Computed values

Compound & Symmetry & System & Theory & Remark & Energy of formation [eV] \\
\hline
tetragonal ordered Zr0.75Ti0.25N & I4/mmm, no. 139 & neutral Zr vacancy (site 1 of 2), relative to the pure elements, supercell of 32 atoms & vdW-DF-C09 & doubtful: it includes the strain energy of another functional's geometry & 4.18 \\
tetragonal TaRu3Si2 & P4/mmm, no. 123 & neutral Ta antisite on the Ru site (14-fold site), relative to the pure elements, supercell of 24 atoms & GGA-PBEsol & - & 1.71 \\
ZrPd3 & Pm-3m & neutral Zr vacancy, 32-atom cell, Pd-rich & PET-OMat-S (machine-learned potential) & - & -0.35 \\
trigonal Mg2CdZnSe4 & P3m1, no. 156 & neutral O interstitial, relative to the pure elements, supercell of 32 atoms & LDA & doubtful: it includes the strain energy of another functional's geometry & -0.96 \\
HfZr5N3 & Cmmm & neutral Hf vacancy, 36-atom cell, from the pure elements & PET-MAD-S 1.6 (machine-learned potential) & - & 3.47 \\
tetragonal Zr2RuGe2 & P4/mbm, no. 127 & neutral H interstitial, relative to the pure elements, supercell of 30 atoms & PET-MAD-S 1.6 (machine-learned potential) & - & -0.47 \\
rhombohedral Ti7Al6 & R-3m, no. 166 & neutral Ti vacancy (14-fold site), supercell of 52 atoms, under titanium-rich conditions & PET-MAD-S 1.6 (machine-learned potential) & - & 2.36 \\
orthorhombic Ca2IrO4 & Cmmm, no. 65 & neutral Ir antisite on the Ca site, relative to the pure elements, supercell of 28 atoms & r²SCAN & - & 6.29 \\
tetragonal Sc4ZrCu & P4/mmm, no. 123 & neutral Sc antisite on the Zr site, relative to the pure elements, supercell of 24 atoms & r2SCAN+rVV10 & - & 0.12 \\
trigonal ordered In0.5Ga0.5F3 & P-31c, no. 163 & neutral F vacancy, relative to the pure elements, supercell of 48 atoms & HSE & doubtful: it includes the strain energy of another functional's geometry & 5.63 \\
Zr7In & Fm-3m & neutral Zr interstitial, 32-atom cell, In-rich & PET-OMAD-S (machine-learned potential) & - & 3.28 \\
monoclinic MgCd2Zn3Te6 & Pm, no. 6 & neutral Te vacancy (site 2 of 6), relative to the pure elements, supercell of 24 atoms & HSE & - & 3.32 \\